Computed values

pristine (001) facet of m-HfO2, surface Hf atom (bonded to 6 O; 0.9 Å below the adsorbate-free surface's top heavy atom) beside intact adsorbed Ru(EtCp)2, coverage 0.95 per nm²
functional: r²SCAN on r²SCAN+rVV10 geometries
remark: the surface is metastable, as it has a lower form; partly dissociated, with a bond stretched by over 18%; a bond of the surface opens
ground-state q_Bader(Hf): 2.65 e